DFT results

Crystal  Theory  Eckart-barrier tunneling enhancement factor at the highest saddle point at 100 °C  Eckart-barrier tunneling enhancement factor at the highest saddle point at 200 °C  Eckart-barrier tunneling enhancement factor at the highest saddle point at 300 °C  Eckart-barrier tunneling enhancement factor at the highest saddle point at 400 °C
the gas-phase protolysis W(OH)3Cl3 + H2O → W(OH)4Cl2 + HCl  ωB97M-V//ωB97X-D3(BJ)  1.2  1.1  1.1  1.1
the gas-phase protolysis Al(CH3)3 + PH3 → Al(CH3)2(PH2) + CH4  ωB97M-V//ωB97X-D3(BJ)  3.5  2  1.6  1.4
gas-phase protolysis MoH2Cp2 + HN(CH3)2 → MoH(N(CH3)2)Cp2 + H2  ωB97M-V//ωB97X-D3(BJ)  1.2  1.1  1.1  1.1
metathesis reaction NbHF$_4$ + SiH$_4$ → NbH$_2$F$_3$ + SiH$_3$F in the gas phase  ωB97M-V//ωB97X-D3(BJ)  1.1  1  1  1